r2SCAN+rVV10 gives a tetragonal Ti5Te4 (110)/rhombohedral AlF3 (11-20) junction a d_min (film–substrate) of 2.21 Å and an interface dipole of -0.29 eV.
r2SCAN+rVV10 gives a tetragonal TiAlN2 (001) [rock salt (100)]/tetragonal ZnGa2Se4 (100) junction a d_min (film–substrate) of 2.49 Å.
r2SCAN+rVV10 predicts that a TaN (10-10) [P-6m2]/rhombohedral In6WO12 (11-20) junction has a d_min (film–substrate) of 1.87 Å and an interface dipole of 1.56 eV.
r2SCAN+rVV10 gives a hexagonal YSi2 (11-20)/cubic HgF2 (111) junction a d_min (film–substrate) of 1.71 Å and an interface dipole of -2.52 eV.
r2SCAN+rVV10 predicts that an orthorhombic Pd2B (101)/tetragonal SnO (001) junction has a d_min (film–substrate) of 2.64 Å and an interface dipole of 1.24 eV.
r2SCAN+rVV10 gives a cubic Ra (100)/cubic AlAs (110) junction a d_min (film–substrate) of 3.09 Å and an interface dipole of -2.15 eV.
r2SCAN+rVV10 predicts that a cubic Fe (110)/orthorhombic Si2N2O (100) junction has a d_min (film–substrate) of 1.92 Å.
r2SCAN+rVV10 gives a tetragonal MoSi2 (001)/orthorhombic Ag3AsS4 (010) junction a d_min (film–substrate) of 2.14 Å and an interface dipole of -0.62 eV.
r2SCAN+rVV10 gives a cubic TmTl (110)/HfO2 (011) [Pbca] junction a d_min (film–substrate) of 2.22 Å and an interface dipole of 1.26 eV.
r2SCAN+rVV10 gives a tetragonal Sn (110)/hexagonal MoS2 (0001) junction a d_min (film–substrate) of 3.24 Å and an interface dipole of -0.41 eV.
r2SCAN+rVV10 predicts that a rhombohedral NiS (02-21)/tetragonal BaSrTi2O6 (110) [perovskite (100)] junction has a d_min (film–substrate) of 1.86 Å and an interface dipole of 1.01 eV.
r2SCAN+rVV10 gives a tetragonal La2BiO2 (103)/cubic AlAs (110) junction a d_min (film–substrate) of 1.79 Å and an interface dipole of -1.54 eV.
r2SCAN+rVV10 gives Pnma Pd3B(010) on Pca21 HfO2(210) a d_min (film–substrate) of 2.17 Å and an interface dipole of 0.04 eV.
r2SCAN+rVV10 predicts that a tetragonal MoO2 (100)/monoclinic Lu2Si2O7 (110) junction has a d_min (film–substrate) of 2.13 Å and an interface dipole of 1.35 eV.
r2SCAN+rVV10 predicts that a cubic LuMg (100)/cubic GaAs (100) junction has a d_min (film–substrate) of 2.66 Å and an interface dipole of -1.88 eV.
r2SCAN+rVV10 gives a cubic TmMg (100)/rhombohedral AgInO2 (01-12) junction a d_min (film–substrate) of 2.00 Å and an interface dipole of -1.01 eV.
r2SCAN+rVV10 predicts that P4/mmm TiAl(110) on F-43m SiC(110) has a d_min (film–substrate) of 2.06 Å and an interface dipole of -0.82 eV.
r2SCAN+rVV10 predicts that an orthorhombic PdGe (101)/SiO2 (001) [P4_12_12] junction has a d_min (film–substrate) of 1.82 Å and an interface dipole of -3.02 eV.
r2SCAN+rVV10 gives a cubic LiGa (100)/orthorhombic PbBr2 (100) junction a d_min (film–substrate) of 2.46 Å and an interface dipole of -1.04 eV.
r2SCAN+rVV10 gives P63/mmc Ta2AlC(0001) on I-42m Ag2ZnSnS4(103) a d_min (film–substrate) of 2.41 Å and an interface dipole of -0.54 eV.
r2SCAN+rVV10 gives an orthorhombic ZrSi2 (021)/hexagonal Mg3BN3 (10-10) junction a d_min (film–substrate) of 1.73 Å and an interface dipole of 1.15 eV.
r2SCAN+rVV10 gives a cubic ZrC (100)/trigonal TiS2 (0001) junction a d_min (film–substrate) of 2.74 Å and an interface dipole of -1.83 eV.
r2SCAN+rVV10 gives R-3m PtCoO2(01-12) on Fddd Sc2Se3(001) a d_min (film–substrate) of 2.03 Å and an interface dipole of 0.13 eV.
r2SCAN+rVV10 gives Fm-3m VH2(111) on Cmcm AgCuS(001) a d_min (film–substrate) of 2.22 Å and an interface dipole of -0.64 eV.
r2SCAN+rVV10 predicts that P6/mmm NbB2(0001) on F-43m SiGe(110) has a d_min (film–substrate) of 2.54 Å and an interface dipole of -0.34 eV.
r2SCAN+rVV10 gives a tetragonal In (110)/monoclinic CaAl4O7 (11-1) junction a d_min (film–substrate) of 2.23 Å.
r2SCAN+rVV10 gives a tetragonal PaAs2 (001)/tetragonal AlInAs2 (100) [zincblende (110)] junction a d_min (film–substrate) of 2.49 Å and an interface dipole of -0.09 eV.
r2SCAN+rVV10 predicts that an orthorhombic ZrGe2 (010)/orthorhombic SrTa2O6 (001) junction has a d_min (film–substrate) of 2.11 Å and an interface dipole of 0.55 eV.
r2SCAN+rVV10 predicts that a tetragonal TiAl3 (101)/orthorhombic BaSiO3 (001) junction has a d_min (film–substrate) of 1.87 Å and an interface dipole of 3.60 eV.
r2SCAN+rVV10 predicts that a tetragonal Ti5Si4 (100)/hexagonal InN (10-10) junction has a d_min (film–substrate) of 1.82 Å and an interface dipole of -0.61 eV.
r2SCAN+rVV10 predicts that Pm-3m YAg(100) on Cmcm CaSO4(010) has a d_min (film–substrate) of 2.62 Å and an interface dipole of 1.33 eV.
r2SCAN+rVV10 predicts that I4/mcm Nb5Si3(110) on F-43m InP(110) has a d_min (film–substrate) of 2.49 Å and an interface dipole of -0.78 eV.